First-principles data

With vdW-DF-C09, we obtain for the (112̄0) surface plane of SnGeSeTe in R3m, No. 160 (6.4 Å thin film) an electron affinity of 4.2 eV. Calculations on the (110) surface plane of zinc-blende CdS (10.5 Å thin film) with PBE yield an electron affinity of 4.4 eV. Experiment gives CdS (P63mc) an electron affinity of 4.5 eV (n-type).